Computed values

metathesis reaction Ga(CH₃)₃ + AlCl₃ → Ga(CH₃)₂Cl + Al(CH₃)Cl₂ in the gas phase by PW6B95-D3(BJ)//ωB97X-D3(BJ) (remark: not checked against measurements) => ΔH_rxn at 298 K -15.8 kJ/mol
Ti on the Ni site at the Σ3 (112)[11̄0] symmetric tilt grain boundary of CsCl-type NiAl, areal solute density 2.49 atoms/nm² by DFT (r2SCAN) => d_min(Ti-Al) 2.50 Å, d_min(Ti-Ni) 2.72 Å, Ti solute Bader net charge 0.95 e, additional expansion perpendicular to the boundary plane vs. the clean boundary 0.13 Å
SiO₂(101) surface (α-cristobalite) bearing 4.9 OH/nm² as single silanols, reaction Zr-O-H* + Hf(NMe2)4 → Zr-O-Hf(NMe2)3* + HNMe2 (next cycle's ligand exchange; following O-H* + ZrCl4 → O-ZrCl3* + HCl and then O-ZrCl3* + H2O → O-ZrCl2(OH)* + HCl and then O-ZrCl2(OH)* + H2O → O-ZrCl(OH)2* + HCl and then O-ZrCl(OH)2* + H2O → O-Zr(OH)3* + HCl; the grafted Zr is bonded to one O and one OH of the surface), A = 1.63 nm² per surface cell by transition-state theory on ωB97M-V//r2SCAN+rVV10 (remark: r2SCAN+rVV10 missed its lab check on barriers; a lower path may exist; the products lie above the transition state) => log10 k (s⁻¹) for barrier crossing from the adsorbed state, 100 °C 9.6, log10 k (s⁻¹) for barrier crossing from the adsorbed state, 200 °C 10.2, log10 k (s⁻¹) for barrier crossing from the adsorbed state, 300 °C 10.6, log10 k (s⁻¹) for barrier crossing from the adsorbed state, 400 °C 10.9
TiN(111), with a full layer of O in the places of the next N, surface Ti atom (bonded to 6 N; 3.4 Å below the surface's top heavy atom; one of 12 alike) by PBEsol ΔSCF on r2SCAN+rVV10 geometries (remark: its lab check passed, but had no case like this; an idealized termination; its calibration, in a metal, may not carry over) => BE(Ti 2p3/2) relative to the Fermi edge with single-line experimental calibration 454.68 eV
low-density a-InGaZnO₄ (ρ = 5.24 g/cm³), O atom (neighbours Ga at 1.83 Å (which has 4 O), Zn at 2.03 Å (4 O), Zn at 2.03 Å (4 O), Zn at 2.22 Å (3 O); 2.85 Å from the defect) at interstitial H (charge -1; as H on metal; nearest metals Zn at 1.6 Å, Zn at 2.6 Å, Ga at 2.7 Å, Zn at 3.1 Å and In at 3.1 Å) by HSE06 ΔSCF on r2SCAN geometries (remark: not checked against measurements; a learned potential made the glass; usually not the lowest form at this charge; without the cell's charged background, about 0.2 eV higher per unit of positive charge) => EB(O 1s) − ⟨EB(O 1s, defect-free film)⟩ 0.19 eV
clean Ru(0001) surface, reaction HfCp(NMe2)3 → Hf(C5H5)(NMe2)2* + NMe2* (HfCp(NMe2)3 = (cyclopentadienyl)tris(dimethylamido)hafnium) at a full inhibitor layer of 2,2,6,6-tetramethyl-3,5-heptanedione (enol) (bound by Hthd → C11H19O2* + ½ H2; 1.9 per nm²), A = 1.57 nm² per cell by optB88-vdW//r2SCAN+rVV10 (remark: not checked against measurements; from a constrained structure, not a true saddle; the inhibitors move aside, over an unknown barrier) => TS energy relative to separated reactants 3.42 eV, activation energy Ea referenced to the adsorbed state 4.30 eV, transition-state destabilization by the inhibitor (positive if raised), inhibited minus uninhibited surface at their respective best sites 5.13 eV
a 2-atom W cluster on bare β-Si3N4(0001) by r2SCAN+rVV10 (remark: the surface is metastable, as it has a lower form; this method missed its lab check; reactions weren't searched for, so a lower one may exist) => energy of the configuration with broken surface bonds relative to the lowest-energy intact one -0.13 eV
wurtzite GaN with Mg on 12.5% of the cation sites and Zr on 12.5% of the cation sites, stress-free, one quasi-random Ga36Mg6Zr6N48 cell by r2SCAN+rVV10 => mass per unit volume 5.600 g cm⁻³, effective IR-active phonon frequency for E ⊥ c 534 cm⁻¹, c-axis effective polar phonon wavenumber 457 cm⁻¹
bare buckled-dimer Si(100)-p(2×2) surface, band of the antisymmetric deformation of CH3 bonded to N (4 modes per cell) at the reacting site after the step SiMe3(NMe2) → SiMe3* + NMe2*, in-plane cell area of 1.2 nm² by r2SCAN+rVV10 (remark: the product may have lower forms) => minimum harmonic wavenumber among the band's modes 1448 cm⁻¹, harmonic wave number of the uppermost mode in the band 1505 cm⁻¹, harmonic frequency (E ⊥ surface) 1501 cm⁻¹, harmonic wavenumber ν̃ probed by an in-plane electric field 1471 cm⁻¹
one Co atom on free-standing monolayer h-BN with a single N vacancy by HSE06+rVV10 on r2SCAN+rVV10 geometries (remark: not checked against measurements; leaving the opening costs more) => through-sheet diffusion barrier from above, starting at the landing site 3.35 eV, penetration barrier from below, relative to the landing site 3.36 eV
reaction Ni(CO)₂(NH₃)(g) → Ni(CO)₂(g) + NH₃(g) by B2GP-PLYP-D3(BJ)//ωB97X-D3(BJ) (remark: not checked against measurements) => bond dissociation energy at 0 K 1.22 eV
surface-hydroxylated m-HfO₂(1̄11) (2.3 OH_t and 2.3 OH_br per nm²), surface Hf atom (bonded to 6 O, and to Cl of the adsorbate; 1.8 Å below the adsorbate-free surface's top heavy atom; one of 2 alike) beside intact adsorbed Si(nPr)Cl3, coverage 0.76 × 10¹⁴ cm⁻² by r2SCAN+rVV10 (remark: at best metastable, as a reacted form is lower) => shortest Hf–O bond 2.04 Å, maximum bond distance r_max(Hf–O) 2.26 Å, Hf(surface)-Cl(adsorbate) bond distance 2.68 Å
regular C-C bond with added 2 H near the interface of SiO2 on the polar faces of 4H-SiC (model 4), depth 1.1 Å in the 4H-SiC, SiO₂ on Si-face (0001), interface 1 by DFT (r2SCAN) (remark: one site in one model; the defect moves or rebonds away from this site; this method missed its lab check) => C-H bond length, charge state 0 1.095 Å, harmonic ν(C-H) at charge state 0 3001 cm⁻¹, anharmonic carbon-hydrogen stretching wavenumber, charge 0 2877 cm⁻¹, harmonic C-D stretch wavenumber at charge state 0 2203 cm⁻¹, anharmonic C-D stretch wavenumber at charge state 0 2136 cm⁻¹
SnF₄(001) slab, reaction Sn* + 4 F* + 4 CH4(g) → Sn vacancy + Sn(CH3)4(g) + 4 HF(g) at a top Sn atom (originally bonded to 6 F), surface area of 1.65 nm² per cell by rev-vdW-DF2//r2SCAN+rVV10 (remark: r2SCAN+rVV10 missed its lab check on which materials etch) => total reaction energy per atom removed 6.31 eV
Al(CH₃)₂ + RhCl₃ → Al(CH₃)₂Cl + RhCl₂ reaction with all species adsorbed on Al/Rh-terminated RhAl(110) by optB88-vdW//rev-vdW-DF2 (remark: the same calculation in rev-vdW-DF2 missed its lab check; close to its periodic image, so may depend on the cell's size; no saddle, as the path falls straight to the products; the top lies below the separated reactants or products) => E_max(proposed path) − ΣE(separately adsorbed reactants) -0.30 eV
aqueous cleavage of the Si-H bond of Si-H on the dimer of a nine-atom cage cut from Si(100) and capped with H (a cluster model of silicon) by water, associative mechanism, in pure water, 3 extra water molecules treated explicitly by PBE0-D3(BJ)/SMD//B3LYP-D4 (remark: this method missed its lab check; in ωB97M-V/SMD it lies below a neighboring minimum, so is no barrier from that side) => Gibbs activation energy ΔG‡ of TS1 measured from the separate reactants (2 H transfers with formation of the Si-O bond, 25 °C) 107.4 kJ/mol
tetragonal HfSiO₄ (I4₁/amd), C incorporated on the O sublattice, growth conditions chosen to minimise the dopant's formation energy, chemical potentials of 0 eV (C) and -4.36 eV (O) referenced to the elements by r2SCAN with HSE06 band edges (remark: not checked against measurements) => defect formation energy at the valence band maximum (q = +2) -0.33 eV, defect formation energy at the valence band maximum (q = +1) 2.76 eV, defect formation energy at the valence band maximum (q = 0) 4.62 eV, defect formation energy at the valence band maximum (q = -1) 8.20 eV, defect formation energy at the valence band maximum (q = -2) 12.86 eV, E_form (EF at midgap) 4.58 eV
gas-phase reaction SiH2Cl2 + H2O → SiH2Cl(OH) + HCl by ωB97M-V//PBE0-D3(BJ) in PySCF (remark: not checked against measurements; the barrier from the reactants' complex may be much higher) => one-step activation enthalpy at 298 K relative to the separated reactants 55.0 kJ/mol
formation of Al(N(CH₃)₂)3Cl* and TaCl₄* from Al(N(CH₃)₂)3* and TaCl₅* on the Al termination of Al₃Ta(110) by RPBE//rev-vdW-DF2 => activation barrier from reactants adsorbed at infinite separation 1.25 eV
AlCl₃ adsorbate on a fluorinated wz-ZnO(0001) slab with 5.6 bridging F per nm², intact molecule, surface coverage 0.92 nm^-2 by r2SCAN+rVV10 (remark: not checked against measurements; partly dissociated, with a bond stretched by over 18%; the slab has an unscreened polarization field; counts from the monomer, though the vapour can be largely dimers; at best metastable, as a reacted form is lower in r2SCAN+rVV10; a bond of the surface opens) => adsorbate binding energy Eb (more negative = stronger binding) -3.68 eV
gas-phase reaction SiBr₄ + HCl → SiBr₃Cl + HBr by PBE0-D3(BJ)//ωB97X-D3(BJ) => ΔH_rxn at 298 K -4.0 kJ/mol
anatase TiO2 with 2 In for Ti and 1 O vacancy in 12 formula units, lowest arrangement found, stress-free, space group P1, the ideal anatase cell's axes a ≤ b by PBEsol on r2SCAN+rVV10 geometries (remark: this method missed its lab check) => optical dielectric constant along the a axis 5.95, b-axis optical permittivity 5.45, optical permittivity ε∞ along c 5.53
amorphous In2O3, O atom (bonded to 4 In at 2.10 to 2.61 Å), defect-free, quenched sample 4 by HSE06 on r2SCAN geometries (remark: such values missed their lab check; a learned potential made the glass) => ¹⁷O quadrupolar coupling constant C_Q -3.71 MHz
interstitial O at the coincidence interface of CoAl(110) with Si-terminated 3C-SiC(111), one solute atom per 0.90 nm², matched at 8:11 surface cells, rotated by 12.4°, SiC strained by 3.1% and -3.3% by DFT (r2SCAN) (remark: this method missed its lab check; an idealized interface, with no sites tried inside the SiC; may not be fully relaxed; the host has moments that may be an artifact; the interface was relaxed in a higher electronic state; includes a transfer of charge that parted faces wouldn't have) => Δ(2γ_int) per solute atom in the Rice-Wang model, solute on the SiC fracture surface (negative = embrittling) -0.41 eV, shift in the work of separation per unit interface area due to segregation, for cleavage leaving the solute on SiC -0.07 J/m²